Calculated properties

## oxygen interstitial close to the amorphous HfO2/amorphous In2O3 interface, within amorphous HfO2, 3.1 Å off interface 1, attached to 3 Hf in charge state q = 0, to 3 Hf in charge state q = -2
TASK results
remark: one site in one model; includes a wider rearrangement of the stack; the defect moves or rebonds away from this site; not converged with the cell's size; its depth differs with its charge; the same calculation in HSE06 missed its lab check
ε(0/-2) − E_VBM, a-In2O3: 0.71 eV